When trigonal RbSnIO6 [P312] is calculated with BSE on r2SCAN, the X-ray linear dichroism (XLD) at the oxygen K edge is 0.724 Mb and the energy of the first O K-edge peak below the conduction band minimum (BSE) is 2.3 eV.
When monoclinic ClO2F7 [C2] is calculated with BSE on r2SCAN, the X-ray linear dichroism (XLD) at the oxygen K edge is 10.897 Mb and the energy of the first O K-edge peak below the conduction band minimum (BSE) is 7.5 eV.
We ran BSE on r2SCAN on scheelite-type RbIO4 and found that its X-ray linear dichroism (XLD) at the oxygen K edge is 0.366 Mb and its energy of the first O K-edge peak below the conduction band minimum (BSE) is 3.8 eV.
When (ClO2)SbF6 [Cmm2] is calculated with BSE on r2SCAN, the X-ray linear dichroism (XLD) at the oxygen K edge is 10.412 Mb and the energy of the first O K-edge peak below the conduction band minimum (BSE) is 5.8 eV.
We ran BSE on r2SCAN on monoclinic (HF)2(OF2) [Cm] and found that its X-ray linear dichroism (XLD) at the oxygen K edge is 24.336 Mb and its energy of the first O K-edge peak below the conduction band minimum (BSE) is 9.6 eV.
When orthorhombic (NO2)ClF6 [Cmmm] is calculated with BSE on r2SCAN, the X-ray linear dichroism (XLD) at the oxygen K edge is 11.645 Mb and the energy of the first O K-edge peak below the conduction band minimum (BSE) is 7.4 eV.